Computed values

Task: estimate the r²SCAN result for zinc at the Σ9 (221)[1-10] symmetric tilt grain boundary in bcc molybdenum (Mo-site substitution, d = 0.8 Å from the GB plane, GB area per solute 0.89 nm²) (remark: this method missed its lab check).
Answer: segregation energy from a substitutional site in bulk Mo (negative if bound) -0.68 eV